Computed values

1. L12 Ga₃Sc: DFT (LDA) density 6.62 g/cm³, energy above competing phases -79 meV/atom, states at Fermi level 0.43 per eV per atom
2. MgO₅V₂ [Cmcm, orthorhombic]: DFT-r2SCAN bulk modulus 111 GPa
3. Y2Si3O3N4 [P21]: DD-RSH-CAM with spin-orbit coupling calculated excess of the least direct gap over the band gap by DD-RSH-CAM 0.53 eV
4. AgCuHgSe₄Sn [I4̄, tetragonal]: r²SCAN+rVV10 energy of the cheapest swap of two unlike atoms -0.04 eV
5. BNi₄Pr [P6/mmm, hexagonal]: DFT-r2SCAN (remark: 4f moments left out) magnetic moment 0.00 μB/atom [experiment: saturation moment per atom 0.3 μB]
6. CaB2C6 [Amm2]: r²SCAN+rVV10 volume 11.4 Å³/atom
7. Sc3TaN4 [Cmmm], temperature: 1600: PET-MAD difference between the largest and the smallest expansion along the cell's axes, from 300 K to 1600 K, in dynamics under a universal potential 0.5 10⁻⁶/K
8. CdS₄SnTl₂(100) surface [I4̄2m, tetragonal]: r²SCAN+rVV10 surface energy 0.35 J/m2
9. Ca5Ga6O14 [Cmc21], interstitial As: the study of a defect (r²SCAN, against HSE06's band edges) defect's formation energy in mid-gap, under the growth that favours it 1.98 eV, interstitial's formation energy in mid-gap, from its element 1.98 eV
10. Ti₂Zr(202̄1) surface [P6/mmm, hexagonal]: DFT (LDA) work function 3.52 eV
11. C₂NbTa₂ [R3̄m, rhombohedral]: DFT-r2SCAN volume 12.8 Å³/atom
12. A15 AlNb₃: r²SCAN+rVV10 shear modulus 36 GPa, Young's modulus 101 GPa